Simulation summary

tetragonal Rb2ZrBr6 (space group I4/m, tetragonal), Ba_Rb defect, 1 out of 8 by DFT-PBEsol => total spin moment ms of the cell 1 μB, largest on-site spin moment 0.168 μB
monoclinic ScBi3O6 (space group P21/c, monoclinic), Hf_Bi defect (6-fold site), 1 out of 12 by hybrid DFT (HSE06) => calculated max. energy gap near EF 1.484 eV, calculated energy gap between occupied and unoccupied states 1.484 eV, total spin moment ms of the cell 1 μB, largest on-site spin moment 0.234 μB
tetragonal Ta5Mo4(101) surface (space group I4/mmm, tetragonal), 12.1-Å-thick slab by DFT-PBEsol => E_vac − EF 3.93 eV
hexagonal Fe6Ge2P (space group P-62m, hexagonal) by DFT-PBEsol => bulk elastic modulus 206 GPa
orthorhombic CrGa2Sb2(010) surface (space group Ibam, orthorhombic), 11.7-Å-thick slab by DFT-PBEsol (remark: doubtful) => spin polarization P close to the Fermi level 45.59 %
hexagonal TiNbAlN(11-20) surface (space group P-6m2, hexagonal), 4.5-Å-thick slab by DFT (r2SCAN) => density of states within about 0.2 eV of the Fermi energy 0.617 states/eV per atom
orthorhombic Cs4TlBi3 (space group Pmm2, orthorhombic), neutral F_i defect, 32-atom cell, μi = μi(pure element) by hybrid DFT (HSE06) (remark: doubtful: it includes the strain energy of another functional's geometry) => formation energy -4.31 eV
monoclinic Cs4AgAuBi2 (space group C2/m, monoclinic) by PBEsol+D3 => Cs2AuBi–Cs2AgBi mixing energy (Cmcm endmembers as reference) 1.534 meV per atom